First-principles data

According to DFT (r2SCAN), Ga2Nd3Ni6 in Im-3m has a root mean square Fermi velocity of 1.86 10⁵ m/s, a plasma frequency along the a axis of 2.04 eV, a plasma energy along the b direction of 2.04 eV and a ħω_p,c of 2.04 eV.
At the DFT (r2SCAN) level, Sc2Rh3In in R-3m shows a root mean square Fermi velocity of 3.89 10⁵ m/s, a plasma frequency along the a axis of 3.17 eV, a plasma energy along the b direction of 3.17 eV and a ħω_p,c of 5.11 eV.
At the DFT (r2SCAN) level, Al3Co4Fe in P4/mmm shows a root mean square Fermi velocity of 5.33 10⁵ m/s, a plasma frequency along the a axis of 3.92 eV, a plasma energy along the b direction of 3.92 eV and a ħω_p,c of 3.66 eV.
At the DFT (r2SCAN) level, Al3Fe2 in I4/mmm shows a root mean square Fermi velocity of 2.80 10⁵ m/s, a plasma frequency along the a axis of 3.44 eV, a plasma energy along the b direction of 3.44 eV and a ħω_p,c of 1.66 eV.
At the DFT (r2SCAN) level, Al2Cu3Ti in P63/mmc shows a root mean square Fermi velocity of 3.52 10⁵ m/s, a plasma frequency along the a axis of 3.71 eV, a plasma energy along the b direction of 3.71 eV and a ħω_p,c of 3.06 eV.
According to DFT (r2SCAN), HoIr in Pm-3m has a root mean square Fermi velocity of 6.50 10⁵ m/s, a plasma frequency along the a axis of 3.85 eV, a plasma energy along the b direction of 3.85 eV and a ħω_p,c of 3.85 eV.
According to DFT (r2SCAN), NaNi6Ge4 in P-6m2 has a root mean square Fermi velocity of 3.90 10⁵ m/s, a plasma frequency along the a axis of 2.83 eV, a plasma energy along the b direction of 2.83 eV and a ħω_p,c of 3.99 eV.
According to DFT (r2SCAN), Ir8Mn in I4/mmm has a root mean square Fermi velocity of 4.81 10⁵ m/s, a plasma frequency along the a axis of 5.62 eV, a plasma energy along the b direction of 5.62 eV and a ħω_p,c of 5.87 eV.